Simulation summary

We ran r²SCAN+rVV10 on BiPb2SbS6 [C2/m] (remark: doubtful) and found that its near-Fermi-level density of states (DOS, window half-width ≈ 0.2 eV) is 0.114 states/eV per atom. We ran GGA-PBE on SnZnPt2 [F-43m] and found that its near-Fermi-level density of states (DOS, window half-width ≈ 0.2 eV) is 0.504 states/eV per atom and its avg. Fermi velocity v_F is 6.665 10⁵ m/s. We ran r²SCAN+rVV10 on SnMgSe2 [P4/mmm] and found that its near-Fermi-level density of states (DOS, window half-width ≈ 0.2 eV) is 0.048 states/eV per atom, its Hill shear modulus is 35.01 GPa, its isotropic Young's modulus in the Voigt–Reuss–Hill (VRH) scheme is 88.10 GPa, its elastic modulus C11 is 106.4 GPa, its elastic modulus C12 is 57.47 GPa and its elastic modulus C13 is 19.84 GPa. We ran GGA-PBE on SiGa [I-4m2] and found that its near-Fermi-level density of states (DOS, window half-width ≈ 0.2 eV) is 0.450 states/eV per atom and its avg. Fermi velocity v_F is 11.29 10⁵ m/s. We ran r²SCAN on VNbN2 [Pmm2] (biaxial ε_∥ = -0.8%, (001) plane) and found that its near-Fermi-level density of states (DOS, window half-width ≈ 0.2 eV) is 0.112 states/eV per atom, its strain-induced change in total energy is 2.990 meV atom⁻¹ and its mean in-plane stress σ_∥ (positive = tensile) is -6.224 GPa. We ran GFN1-xTB (tight binding) on ordered Si2.5Ge1.5C [I-4m2] (biaxial ε_∥ = +3%, (001) plane) and found that its near-Fermi-level density of states (DOS, window half-width ≈ 0.2 eV) is 0.042 states/eV per atom, its strain-induced change in total energy is 16.62 meV atom⁻¹ and its mean in-plane stress σ_∥ (positive = tensile) is 5.066 GPa. When Sn2Mn3Sc3 [P-6m2] is calculated with GGA-PBE, the near-Fermi-level density of states (DOS, window half-width ≈ 0.2 eV) is 0.806 states/eV per atom, the spin polarization P close to the Fermi level is -34.34 % and the largest local magnetic moment (spin contribution) is 3.156 Bohr magnetons. When ZnHgTe2 [P4/mmm] is calculated with PBEsol+D3(BJ), the near-Fermi-level density of states (DOS, window half-width ≈ 0.2 eV) is 0.440 states/eV per atom and the avg. Fermi velocity v_F is 7.991 10⁵ m/s.